DFT results

crystal; space group; system; theory; result
AlN2Sc; R-3m; 2.5 GPa; hybrid DFT (HSE06); theoretical band gap 1.84 eV
Nb3TaTi2; Cmmm; -; vdW-DF-C09; cell volume per atom 17.2 Å³/atom